Calculated properties

DFT (r2SCAN) gives BiMgVO5 (space group P21/c) a Fröhlich coupling constant α for holes of 6.99 and an effective LO phonon energy ħω_LO of 55 meV.

r2SCAN+rVV10 and r2SCAN predicts that AgGaTeS (space group Cc) has a Fröhlich α (electrons) of 0.252, an electron polaron binding energy of 7.4 meV, an electron-polaron mass m_pol of 0.13 m_e, a Fröhlich coupling constant α for holes of 0.429, a h⁺ polaron binding energy of 13 meV and a polaronic hole mass of 0.32 m_e.

r2SCAN + SOC predicts that electrons in C8H4O4Sn (space group C2) has an absolute Seebeck coefficient S(T = 900 K) at doping level N = 1e+18 cm⁻³ of -740 uV/K, an absolute Seebeck coefficient S(T = 900 K) at doping level N = 1e+19 cm⁻³ of -542 uV/K, an absolute Seebeck coefficient S(T = 900 K) at doping level N = 1e+20 cm⁻³ of -343 uV/K and an absolute Seebeck coefficient S(T = 900 K) at doping level N = 1e+21 cm⁻³ of -145 uV/K.

r2SCAN+rVV10 gives GeSiTe3 (space group P-31m) (T = 300 K) a frequency ω at which the normalized cumulative κL of 100 nm grains reaches 50% of 39 cm-1 and a frequency ω at which the normalized cumulative κL of 100 nm grains reaches 90% of 79 cm-1.